When orthorhombic Pd$_2$Fr$_4$Br$_5$Cl$_3$ (Pmm2) is calculated with r2SCAN+rVV10, the volumetric mass density is 4.69 g/cm3 and the formation energy ΔE$_{cp}$ relative to the most competing phases is 21 meV per atom.
We ran r2SCAN+U on monoclinic MnRbFr$_2$O$_4$ (P2$_1$/m) and found that its volumetric mass density is 5.80 g/cm3 and its formation energy ΔE$_{cp}$ relative to the most competing phases is -5 meV per atom.
Measurements on Fe2N (phase not stated) find a density of 7.08 g/cm³ (X-ray density). When orthorhombic Fe$_2$N (Pnnm) is calculated with DFT-PBE, the volumetric mass density is 7.38 g/cm3, the formation energy ΔE$_{cp}$ relative to the most competing phases is 64 meV per atom, the cohesive energy of the solid is 5.06 eV atom⁻¹ and the DOS at E$_F$ is 0.81 per eV per atom.
When vacancy-ordered double perovskite WCs$_2$Br$_6$ is calculated with DFT-PBE, the volumetric mass density is 4.55 g/cm3, the formation energy ΔE$_{cp}$ relative to the most competing phases is -28 meV per atom, the cohesive energy of the solid is 3.13 eV atom⁻¹ and the DOS at E$_F$ is 0.97 per eV per atom.
We ran DFT-r2SCAN on monoclinic MoAs$_4$ (C2/c) and found that its volumetric mass density is 6.64 g/cm3, its formation energy ΔE$_{cp}$ relative to the most competing phases is 66 meV per atom, its cohesive energy of the solid is 3.52 eV atom⁻¹ and its DOS at E$_F$ is 0.14 per eV per atom.
We ran DFT-PBE on Ni5Ta2S10 (P2/m) and found that its volumetric mass density is 4.52 g/cm3, its formation energy ΔE$_{cp}$ relative to the most competing phases is 112 meV per atom, its cohesive energy of the solid is 4.71 eV atom⁻¹ and its DOS at E$_F$ is 0.37 per eV per atom.
In experiments on MoCaO3 (Pnma), the density is 5.171 g/cm³ (perovskite type, X-ray cell volume). We ran DFT-r2SCAN on perovskite MoCaO$_3$ and found that its volumetric mass density is 5.16 g/cm3, its formation energy ΔE$_{cp}$ relative to the most competing phases is 35 meV per atom, its cohesive energy of the solid is 5.86 eV atom⁻¹ and its DOS at E$_F$ is 0.26 per eV per atom.
We ran DFT-r2SCAN on tetragonal LaKSe$_2$ (P4/mmm) (no spin) and found that its volumetric mass density is 4.89 g/cm3 and its cohesive energy of the solid is 4.34 eV atom⁻¹.
We ran r2SCAN+rVV10 on rhombohedral SrEuC$_2$O$_6$ (R3m) and found that its volumetric mass density is 4.82 g/cm3, its formation energy ΔE$_{cp}$ relative to the most competing phases is 31 meV per atom and its cohesive energy of the solid is 6.13 eV atom⁻¹.
Experimentally, YCl3 (C2/m) has a cohesive energy of 4.64 eV per atom (heats of formation). Experimentally, YCl3 (monoclinic, C2/m) has a density of 2.61 g/cm³ (298 K, X-ray density). When YCl3 (P63/m) is calculated with r2SCAN+rVV10, the volumetric mass density is 3.45 g/cm3 and the cohesive energy of the solid is 4.77 eV atom⁻¹.
When rhombohedral Al$_4$NiYSi$_2$ (R$\bar{3}$m) is calculated with DFT-PBE, the volumetric mass density is 3.54 g/cm3, the formation energy ΔE$_{cp}$ relative to the most competing phases is -5 meV per atom, the cohesive energy of the solid is 4.43 eV atom⁻¹ and the DOS at E$_F$ is 0.24 per eV per atom.
When Rb3Mn2Pd2F12 (Pmm2) is calculated with r2SCAN+U, the volumetric mass density is 4.52 g/cm3, the formation energy ΔE$_{cp}$ relative to the most competing phases is 55 meV per atom and the DOS at E$_F$ is 0.04 per eV per atom.